{"compound": "Ta2NbWCo12", "space_group": "I4/mmm", "method": "DFT (PBE)", "remark": "doubtful: it includes the strain energy of another functional's geometry", "alloy formation enthalpy from the P4/mmm parent compounds TaNbCo₆ and TaWCo₆ [meV per atom]": -2.132}